First-principles data

1. transition state in the aqueous cleavage of the Si-Si bond of Si(SiH3)2(OH)-SiH3 (a cluster model of silicon) by water (helped by H3PO4), 3 further explicit waters, etchant at 1 mol/L, direct path with no adduct; at this point: Si-O forms, Si-Si breaks and 3 H transfers: ωB97M-V/SMD//B3LYP-D4 Si-Si Wiberg bond order (bond to the leaving group) 0.09, IAO charge on the central Si atom 1.01 e, intrinsic atomic orbital (IAO) charge of the departing silicon -0.23 e, forming-bond Si–O Wiberg index 0.67
2. second transition state in the aqueous oxidation of the Si-Si bond of Si(OSiH3)(SiH3)2-SiH3 (a cluster model of silicon under its native oxide) by HO2⁻, 3 further explicit waters, etchant at 1 mol/L, multistep oxidation; at this point: Si-O forms and Si-O breaks: ωB97M-V/SMD//B3LYP-D4 Si-Si Wiberg bond order (bond to the leaving group) 0.92, IAO charge on the central Si atom 0.47 e, intrinsic atomic orbital (IAO) charge of the departing silicon 0.49 e, forming-bond Si–O Wiberg index 0.09
3. the first transition state in the aqueous cleavage of the Si-Si bond of Si(OH)3-SiH3 (a cluster model of silicon) by OH⁻, 4 further explicit waters, etchant at 1 mol/L, associative path; at this point: Si-O forms: ωB97M-V/SMD//B3LYP-D4 Si-Si Wiberg bond order (bond to the leaving group) 0.89, IAO charge on the central Si atom 1.52 e, intrinsic atomic orbital (IAO) charge of the departing silicon 0.29 e, forming-bond Si–O Wiberg index 0.19
4. first transition state in the aqueous oxidation of the Si-Si bond of Si(OH)3-SiH3 (a cluster model of silicon) by H2O2 with F⁻, 3 further explicit waters, etchant at 1 mol/L, its parts already together, multistep oxidation; at this point: Si-O forms and 2 H transfers: ωB97M-V/SMD//B3LYP-D4 Si-Si Wiberg bond order (bond to the leaving group) 0.86, IAO charge on the central Si atom 1.51 e, intrinsic atomic orbital (IAO) charge of the departing silicon 0.29 e, forming-bond Si–O Wiberg index 0.35
5. second intermediate in the aqueous oxidation of the Si-Si bond of Si(GeH3)(SiH3)(OH)-SiH3 (a cluster model of SiGe) by peracetic acid, 3 further explicit waters, etchant at 1 mol/L, multistep oxidation; at this point: adduct: ωB97M-V/SMD//B3LYP-D4 Si-Si Wiberg bond order (bond to the leaving group) 0.91, IAO charge on the central Si atom 0.72 e, intrinsic atomic orbital (IAO) charge of the departing silicon 0.35 e
6. second transition state in the aqueous cleavage of the Si-Si bond of SiH2F-SiH3 (a cluster model of silicon) by HF2⁻, 3 further explicit waters, etchant at 1 mol/L, associative path; at this point: Si-Si breaks: ωB97M-V/SMD//B3LYP-D4 Si-Si Wiberg bond order (bond to the leaving group) 0.29, IAO charge on the central Si atom 1.40 e, intrinsic atomic orbital (IAO) charge of the departing silicon -0.22 e
7. intermediate in the aqueous cleavage of the Si-Si bond of SiH(SiH3)2-SiH3 (a cluster model of silicon) by H2F3⁻, 3 further explicit waters, etchant at 1 mol/L, associative path; at this point: adduct: ωB97M-V/SMD//B3LYP-D4 Si-Si Wiberg bond order (bond to the leaving group) 0.82, IAO charge on the central Si atom 0.32 e, intrinsic atomic orbital (IAO) charge of the departing silicon 0.19 e, Wiberg bond index of the newly formed Si–F bond 0.24
8. intermediate in the aqueous oxidation of the Si-Si bond of Si(SiH3)(NH2)(OH)-SiH3 (a cluster model of silicon with nitrogen) by HO2⁻, 3 further explicit waters, etchant at 1 mol/L, multistep oxidation; at this point: adduct: ωB97M-V/SMD//B3LYP-D4 Si-Si Wiberg bond order (bond to the leaving group) 0.87, IAO charge on the central Si atom 1.06 e, intrinsic atomic orbital (IAO) charge of the departing silicon 0.28 e
9. the first transition state in the aqueous oxidation of the Si-Si bond of SiH(OH)-SiH2 in the ring SiH(OH)(SiH2)3 (a cluster model of amorphous silicon) by HO2⁻, 3 further explicit waters, etchant at 1 mol/L, multistep oxidation; at this point: Si-O forms: ωB97M-V/SMD//B3LYP-D4 Si-Si Wiberg bond order (bond to the leaving group) 0.93, IAO charge on the central Si atom 0.75 e, intrinsic atomic orbital (IAO) charge of the departing silicon 0.16 e, forming-bond Si–O Wiberg index 0.18
10. second intermediate in the aqueous oxidation of the Si-Si bond of SiH2(OH)-SiH2PH2 (a cluster model of phosphorus-doped silicon) by H2O2, 3 further explicit waters, etchant at 1 mol/L, multistep oxidation; at this point: adduct: ωB97M-V/SMD//B3LYP-D4 Si-Si Wiberg bond order (bond to the leaving group) 0.95, IAO charge on the central Si atom 0.80 e, intrinsic atomic orbital (IAO) charge of the departing silicon 0.34 e
11. second transition state in the aqueous cleavage of the Si-Si bond of SiF-Si under the dimer of a nine-atom cage cut from Si(100) and capped with H (a cluster model of silicon) by OH⁻, 3 further explicit waters, etchant at 1 mol/L, associative path; at this point: Si-Si breaks: ωB97M-V/SMD//B3LYP-D4 Si-Si Wiberg bond order (bond to the leaving group) 0.16, IAO charge on the central Si atom 1.08 e, intrinsic atomic orbital (IAO) charge of the departing silicon -0.31 e
12. first transition state in the aqueous oxidation of the Si-Si bond of Si(OSiH3)(SiH3)(OH)-SiH3 (a cluster model of silicon with oxygen) by peracetic acid, 3 further explicit waters, etchant at 1 mol/L, multistep oxidation; at this point: Si-O forms and 3 H transfers: ωB97M-V/SMD//B3LYP-D4 Si-Si Wiberg bond order (bond to the leaving group) 0.88, IAO charge on the central Si atom 1.09 e, intrinsic atomic orbital (IAO) charge of the departing silicon 0.30 e, forming-bond Si–O Wiberg index 0.40
13. the first transition state in the aqueous cleavage of the Si-Si bond of SiF3-SiH3 (a cluster model of silicon) by HF, 3 further explicit waters, etchant at 1 mol/L, associative path; at this point: Si-F forms and 2 H transfers: ωB97M-V/SMD//B3LYP-D4 Si-Si Wiberg bond order (bond to the leaving group) 0.93, IAO charge on the central Si atom 1.66 e, intrinsic atomic orbital (IAO) charge of the departing silicon 0.37 e, forming-bond Si–F Wiberg index 0.10
14. intermediate in the aqueous cleavage of the Si-Si bond of Si(SiH3)F2-SiH3 (a cluster model of silicon) by HF, 2 further explicit waters, etchant at 1 mol/L, associative path; at this point: adduct: ωB97M-V/SMD//B3LYP-D4 Si-Si Wiberg bond order (bond to the leaving group) 0.93, IAO charge on the central Si atom 1.19 e, intrinsic atomic orbital (IAO) charge of the departing silicon 0.33 e
15. second transition state in the aqueous cleavage of the Si-Si bond of Si(OH)2-Si on an edge of a ten-atom cage cut from silicon and capped with H, as on a (100) face (a cluster model of silicon) by HF, 3 further explicit waters, etchant at 1 mol/L, associative path; at this point: Si-Si breaks: ωB97M-V/SMD//B3LYP-D4 (remark: the vibrations don't confirm a saddle) Si-Si Wiberg bond order (bond to the leaving group) 0.24, IAO charge on the central Si atom 1.52 e, intrinsic atomic orbital (IAO) charge of the departing silicon -0.40 e
16. intermediate in the aqueous oxidation of the Si-Si bond of SiF-Si at a corner of a ten-atom cage cut from silicon and capped with H, as on a (111) face (a cluster model of silicon) by peracetic acid, 3 further explicit waters, etchant at 1 mol/L, multistep oxidation; at this point: adduct: ωB97M-V/SMD//B3LYP-D4 Si-Si Wiberg bond order (bond to the leaving group) 0.83, IAO charge on the central Si atom 0.71 e, intrinsic atomic orbital (IAO) charge of the departing silicon 0.10 e, Wiberg bond index of the newly formed Si–O bond 0.30
17. second transition state in the aqueous cleavage of the Si-Si bond of Si(OH)3-SiH3 (a cluster model of silicon) by water, 4 further explicit waters, in pure water, associative path; at this point: Si-Si breaks and 2 H transfers: ωB97M-V/SMD//B3LYP-D4 Si-Si Wiberg bond order (bond to the leaving group) 0.33, IAO charge on the central Si atom 1.82 e, intrinsic atomic orbital (IAO) charge of the departing silicon -0.20 e
18. second transition state in the aqueous cleavage of the Si-Si bond of SiH2(OH)-Si(SiH3)3 (a cluster model of silicon) by OH⁻, 3 further explicit waters, etchant at 1 mol/L, associative path; at this point: Si-Si breaks: ωB97M-V/SMD//B3LYP-D4 Si-Si Wiberg bond order (bond to the leaving group) 0.53, IAO charge on the central Si atom 1.17 e, intrinsic atomic orbital (IAO) charge of the departing silicon -0.35 e
19. second transition state in the aqueous cleavage of the Si-Si bond of Si(GeH3)(SiH3)(OH)-SiH3 (a cluster model of SiGe) by F⁻, 3 further explicit waters, etchant at 1 mol/L, associative path; at this point: Si-Si breaks: ωB97M-V/SMD//B3LYP-D4 Si-Si Wiberg bond order (bond to the leaving group) 0.12, IAO charge on the central Si atom 1.10 e, intrinsic atomic orbital (IAO) charge of the departing silicon -0.28 e
20. the first intermediate in the aqueous cleavage of the Si-Si bond of SiH-Si at a corner of a ten-atom cage cut from silicon and capped with H, as on a (111) face (a cluster model of silicon) by water, 3 further explicit waters, in pure water, associative path; at this point: adduct: ωB97M-V/SMD//B3LYP-D4 Si-Si Wiberg bond order (bond to the leaving group) 0.96, IAO charge on the central Si atom 0.42 e, intrinsic atomic orbital (IAO) charge of the departing silicon 0.19 e, Wiberg bond index of the newly formed Si–O bond 0.39
21. the second transition state in the aqueous cleavage of the Si-Si bond of Si(GeH3)(SiH3)(OH)-SiH3 (a cluster model of SiGe) by HF, 3 further explicit waters, etchant at 1 mol/L, associative path; at this point: Si-Si breaks and 2 H transfers: ωB97M-V/SMD//B3LYP-D4 Si-Si Wiberg bond order (bond to the leaving group) 0.07, IAO charge on the central Si atom 1.13 e, intrinsic atomic orbital (IAO) charge of the departing silicon -0.25 e
22. intermediate in the aqueous cleavage of the Si-Si bond of SiH2(SiH3)-SiH3 (a cluster model of silicon) by water (helped by F⁻), 3 further explicit waters, etchant at 1 mol/L, direct path with no adduct; at this point: with the bond broken and a new group on the center: ωB97M-V/SMD//B3LYP-D4 Si-Si Wiberg bond order (bond to the leaving group) 0.03, IAO charge on the central Si atom 0.84 e, intrinsic atomic orbital (IAO) charge of the departing silicon -0.24 e, Wiberg bond index of the newly formed Si–O bond 0.75
23. the first transition state in the aqueous cleavage of the Si-Si bond of SiH(OSiH3)(SiH3)-SiH3 (a cluster model of silicon's native oxide) by water, 3 further explicit waters, in pure water, associative path; at this point: Si-O forms: ωB97M-V/SMD//B3LYP-D4 Si-Si Wiberg bond order (bond to the leaving group) 0.90, IAO charge on the central Si atom 0.76 e, intrinsic atomic orbital (IAO) charge of the departing silicon 0.30 e, forming-bond Si–O Wiberg index 0.43
24. first transition state in the aqueous oxidation of the Si-Si bond of SiF3-SiH3 (a cluster model of silicon) by H2O2, 3 further explicit waters, etchant at 1 mol/L, multistep oxidation; at this point: Si-O forms: ωB97M-V/SMD//B3LYP-D4 Si-Si Wiberg bond order (bond to the leaving group) 0.92, IAO charge on the central Si atom 1.64 e, intrinsic atomic orbital (IAO) charge of the departing silicon 0.34 e, forming-bond Si–O Wiberg index 0.22
25. the first transition state in the aqueous oxidation of the Si-Si bond of SiH(OH)-Si on an edge of a ten-atom cage cut from silicon and capped with H, as on a (100) face (a cluster model of silicon) by peracetic acid, 3 further explicit waters, etchant at 1 mol/L, multistep oxidation; at this point: Si-O forms and 3 H transfers: ωB97M-V/SMD//B3LYP-D4 Si-Si Wiberg bond order (bond to the leaving group) 0.91, IAO charge on the central Si atom 0.82 e, intrinsic atomic orbital (IAO) charge of the departing silicon -0.01 e, forming-bond Si–O Wiberg index 0.36
26. transition state in the aqueous oxidation of the Si-Si bond of SiH(SiH3)2-SiH3 (a cluster model of silicon) by H2SO5, 3 further explicit waters, etchant at 1 mol/L, its parts already together, one-step oxidation; at this point: 2 Si-O bonds form, Si-Si breaks, O-O breaks and 2 H transfers: ωB97M-V/SMD//B3LYP-D4 (remark: probably too high, as this functional overestimates saddles with a long O-O bond) Si-Si Wiberg bond order (bond to the leaving group) 0.74, IAO charge on the central Si atom 0.03 e, intrinsic atomic orbital (IAO) charge of the departing silicon 0.57 e, forming-bond Si–O Wiberg index 0.15
27. second transition state in the aqueous cleavage of the Si-Si bond of SiH(SiH3)(OH)-SiH3 (a cluster model of silicon) by water (helped by H3PO4), 3 further explicit waters, etchant at 1 mol/L, associative path; at this point: Si-Si breaks and 2 H transfers: ωB97M-V/SMD//B3LYP-D4 Si-Si Wiberg bond order (bond to the leaving group) 0.30, IAO charge on the central Si atom 1.10 e, intrinsic atomic orbital (IAO) charge of the departing silicon -0.20 e
28. the second transition state in the aqueous cleavage of the Si-Si bond of SiF3-SiH3 (a cluster model of silicon) by water, 3 further explicit waters, in pure water, associative path; at this point: Si-Si breaks and 3 H transfers: ωB97M-V/SMD//B3LYP-D4 Si-Si Wiberg bond order (bond to the leaving group) 0.19, IAO charge on the central Si atom 2.05 e, intrinsic atomic orbital (IAO) charge of the departing silicon -0.26 e
29. intermediate in the aqueous cleavage of the Si-Si bond of Si(OH)3-SiH3 (a cluster model of silicon) by water, 6 further explicit waters, in pure water, associative path; at this point: adduct: ωB97M-V/SMD//B3LYP-D4 Si-Si Wiberg bond order (bond to the leaving group) 0.86, IAO charge on the central Si atom 1.53 e, intrinsic atomic orbital (IAO) charge of the departing silicon 0.24 e
30. first transition state in the aqueous cleavage of the Si-Si bond of Si(OH)3-SiH2OH (a cluster model of silicon) by HF, 3 further explicit waters, etchant at 1 mol/L, associative path; at this point: Si-F forms and H transfer: ωB97M-V/SMD//B3LYP-D4 Si-Si Wiberg bond order (bond to the leaving group) 0.87, IAO charge on the central Si atom 1.50 e, intrinsic atomic orbital (IAO) charge of the departing silicon 0.78 e, forming-bond Si–F Wiberg index 0.20
31. first intermediate in the aqueous cleavage of the Si-Si bond of SiH2(OH)-SiH2OH (a cluster model of silicon) by F⁻, 3 further explicit waters, etchant at 1 mol/L, associative path; at this point: adduct: ωB97M-V/SMD//B3LYP-D4 Si-Si Wiberg bond order (bond to the leaving group) 0.92, IAO charge on the central Si atom 0.89 e, intrinsic atomic orbital (IAO) charge of the departing silicon 0.76 e, Wiberg bond index of the newly formed Si–F bond 0.38
32. intermediate in the aqueous oxidation of the Si-Si bond of SiF3-SiH3 (a cluster model of silicon) by peracetic acid, 3 further explicit waters, etchant at 1 mol/L, multistep oxidation; at this point: adduct: ωB97M-V/SMD//B3LYP-D4 Si-Si Wiberg bond order (bond to the leaving group) 0.86, IAO charge on the central Si atom 1.65 e, intrinsic atomic orbital (IAO) charge of the departing silicon 0.29 e, Wiberg bond index of the newly formed Si–O bond 0.50